Simulation summary

PdNiSi2(001) slab (Pmc2_1), Si termination above NiPd by r2SCAN → work function 4.94 eV
orthorhombic MoCaO3(010) slab, CaO termination above O by r2SCAN → work function 1.79 eV
RhNi2S4(001) slab (Imma), Ni termination above 2 S by r2SCAN → work function 5.55 eV
Ta5S8(201) slab (C2/m), Ta termination above S by r2SCAN+rVV10 → work function 4.81 eV
Sc3IrGa5 (P-62m), (0001) surface, ending in Sc3Ir over 5 Ga by r2SCAN → work function 4.04 eV
Sn3AuCa4(100) slab (P4/mmm), AuSn (out of AuSn3) termination above 3 Ca (out of 4 Ca) and AuSn3 by r2SCAN → work function 3.86 eV
FeTi(110) slab (Pm-3m), FeTi termination above FeTi by r2SCAN → work function 4.52 eV
Ni4Ti3P4(001) slab (Pm), a half layer of P termination above Ti by r2SCAN → work function 4.99 eV
Ni2Co(013) slab (Immm), Ni2Co termination above Ni2Co by r2SCAN → work function 4.94 eV
Ga2ZrHf3(001) slab (Fmm2), 2 Hf termination above Hf by r2SCAN → work function 3.53 eV
Cu3Au-type Pb3Na(100) slab, a half layer of NaPb termination above 2 Pb by r2SCAN → work function 3.19 eV
Pd5CaP2(103) slab (Immm), P termination above 2 Pd by r2SCAN → work function 4.50 eV
Pd13B2(103) slab (P-1), Pd13B2 termination above Pd13B2 by r2SCAN → work function 5.07 eV
Sn3Pd(100) slab (Cmce), 2 Sn termination above Pd by r2SCAN → work function 4.49 eV
PdNiTe(001) slab (Pnma), Te termination above Pd by r2SCAN → work function 4.54 eV
Cr2Mn3Te8(10-10) slab (P-3m1), 2 Te termination above 2 Mn by r2SCAN+rVV10 → work function 5.42 eV